{"compound": "Ga₄Al₂P₃Sb₃", "space_group": "#6", "system": "neutral antimony vacancy (next to 1 Al and 3 Ga), supercell of 24 atoms", "method": "PBEsol", "computed gap between the highest occupied and lowest unoccupied levels [eV]": 0.000}
{"compound": "Ba₃O₂", "space_group": "#109", "method": "MACE-MPA-0 (machine-learned potential)", "remark": "without LO-TO splitting", "top zone-centre optical mode [cm-1]": 318}
{"compound": "Pd₈Zn₃", "space_group": "#12", "method": "PET-OMAD-S (machine-learned potential)", "formation energy per atom [eV per atom]": -0.35}
{"compound": "RuIr(110) slab", "space_group": "#141", "system": "9.4 Å thick layer", "method": "MS-PBEl", "work function φ [eV]": 4.69}
{"compound": "HfPdZn₄", "space_group": "#123", "system": "neutral palladium-on-zinc antisite defect (8-fold site), supercell of 24 atoms", "method": "BEEF-vdW", "DOS within ~0.4 eV of EF [states/eV per atom]": 0.467}
{"compound": "CsIBr2", "space_group": "R-3m", "system": "(11-20) surface, 9.6 Å film", "method": "r2SCAN+SOC", "remark": "doubtful: it includes the strain energy of another functional's geometry", "surface energy [J m⁻²]": 0.09}
{"compound": "Hf₂ZrAl", "space_group": "#123", "system": "silicon incorporated on the aluminum sublattice, 1-in-8 replacement", "method": "r2SCAN+SOC", "DOS within ~0.4 eV of EF [states/eV per atom]": 0.800}
{"compound": "Mg2Y3Ag", "space_group": "P4/mmm", "system": "(110) surface, 10.4 Å film", "method": "PBEsol", "DOS within ~0.2 eV of EF [states/eV per atom]": 1.161}
{"compound": "Hf4ZrAl", "space_group": "P-6", "method": "RPA@r2SCAN", "enthalpy of mixing ΔH_mix from the P6̄2m end members Hf₅Al and Zr₅Al [meV per atom]": 2.864}
{"compound": "Hf2SnSb3", "space_group": "P-4m2", "method": "HSE12s", "DOS within ~0.4 eV of EF [states/eV per atom]": 0.304}
{"compound": "ordered MoGe₀.₇₅Si₁.₂₅", "space_group": "#99", "system": "neutral silicon vacancy (site 5 of 5), supercell of 48 atoms", "method": "r2SCAN+D3(BJ)-ATM", "DOS within ~0.4 eV of EF [states/eV per atom]": 0.256}
{"compound": "La₄PdNi", "space_group": "#124", "method": "r²SCAN", "DOS within ~0.4 eV of EF [states/eV per atom]": 1.073}
{"compound": "CaCu₂GaGe(100) slab", "space_group": "#44", "system": "12.0 Å thick layer", "method": "r²SCAN", "surface energy [J m⁻²]": 1.10}
{"compound": "Cr₃Au₅", "space_group": "#65", "system": "titanium incorporated on the chromium sublattice (next to 8 Au and 4 Cr), 1-in-12 replacement", "method": "MACE-MPA-0 (machine-learned potential)", "remark": "not the ground state", "substitutional energy [eV]": -1.52}
{"compound": "Pt₈In(100) slab", "space_group": "#139", "system": "8.4 Å thick layer", "method": "HSE06", "DOS within ~0.2 eV of EF [states/eV per atom]": 0.792}
{"compound": "elemental silicon-III", "system": "neutral oxygen interstitial, 32-atom cell, chemical potentials of the pure elements", "method": "PBEsol", "remark": "doubtful", "energy of formation [eV]": -3.07}
{"compound": "ordered BaAgAs₀.₅Sb₀.₅", "space_group": "#187", "system": "silicon incorporated on the arsenic sublattice, 1-in-4 replacement", "method": "AM05", "remark": "doubtful: it includes the strain energy of another functional's geometry", "substitutional energy [eV]": 1.45}
{"compound": "Mg₂CrMn₃S₈", "space_group": "#166", "system": "neutral chromium-on-magnesium antisite defect, 28-atom cell, chemical potentials of the pure elements", "method": "HSE06", "remark": "doubtful: it includes the strain energy of another functional's geometry", "energy of formation [eV]": -1.01}
{"compound": "CoCu₂Al₃(112̄0) slab", "space_group": "#156", "system": "4.1 Å thick layer", "method": "r²SCAN", "surface energy [J m⁻²]": 1.51}
{"compound": "HfZr₂N(100) slab", "space_group": "#36", "system": "8.0 Å thick layer", "method": "r2SCAN+SOC", "DOS within ~0.2 eV of EF [states/eV per atom]": 0.775}
{"compound": "TbTiSi(100) slab", "space_group": "#129", "system": "4.0 Å thick layer", "method": "PBEsol+DMFT", "remark": "4f levels left out", "computed bandgap [eV]": 0.00}
{"compound": "ThPt₂(100) slab", "space_group": "#139", "system": "6.2 Å thick layer", "method": "r²SCAN", "surface energy [J m⁻²]": 1.66}
{"compound": "Cs₂SnCl₄I₂", "space_group": "#139", "method": "rSCAN", "mh* (harmonic average over directions) [m0]": 1.321}
{"compound": "Hf₂AlSi₂(100) slab", "space_group": "#71", "system": "5.7 Å thick layer", "method": "LDA", "remark": "doubtful: it includes the strain energy of another functional's geometry", "surface energy [J m⁻²]": 2.15}
{"compound": "TiPt4Pd3Si8", "space_group": "Pm", "system": "neutral Si-on-Pt antisite (site 4 of 4), 32-atom cell, from the pure elements", "method": "optPBE-vdW", "remark": "doubtful: it includes the strain energy of another functional's geometry", "energy of formation [eV]": 2.84}
{"compound": "ordered Zr₀.₅Ti₀.₅Se₂", "space_group": "#12", "system": "ultrathin sheet, 2-layer-thick film", "method": "HSE06+D3(BJ)", "remark": "doubtful: this k-mesh is coarse for a metal", "valence band maximum below the vacuum level [eV]": 5.76}
{"compound": "FeCr₂S₄ (iron thiochromite)", "space_group": "#12", "system": "(001)-oriented surface, 15.3 Å thick layer", "method": "PBEsol", "remark": "doubtful", "DOS within ~0.2 eV of EF [states/eV per atom]": 0.645, "DOS spin polarization near EF [%]": 8.98, "largest local spin magnetic moment μ_spin [Bohr magnetons]": 2.529}
{"compound": "LaIr₂CoAl₄", "space_group": "#166", "system": "rhodium incorporated on the iridium sublattice, 1-in-8 replacement", "method": "LDA", "remark": "doubtful: it includes the strain energy of another functional's geometry", "substitutional energy [eV]": -0.03}
{"compound": "chalcopyrite CGSe(110) slab", "system": "4.0 Å thick layer", "method": "HSEsol", "valence band maximum below the vacuum level [eV]": 6.28}
{"compound": "FePdSb₄(010) slab", "space_group": "#14", "system": "9.5 Å thick layer", "method": "r2SCAN+rVV10", "remark": "doubtful: the cells may differ in a second way, such as a distortion that only some of them made, so their differences needn't come from the stated change", "DOS within ~0.2 eV of EF [states/eV per atom]": 0.533}
{"compound": "K₂NaIrH₆", "space_group": "#225", "system": "platinum incorporated on the iridium sublattice, 1-in-4 replacement", "method": "AK13", "computed widest gap in the density of states around EF [eV]": 3.429, "computed gap between the highest occupied and lowest unoccupied levels [eV]": 0.000}
{"compound": "CuAlI₄", "space_group": "#82", "system": "silicon incorporated on the aluminum sublattice, 1-in-5 replacement", "method": "MACE-MPA-0 (machine-learned potential)", "substitutional energy [eV]": 2.05}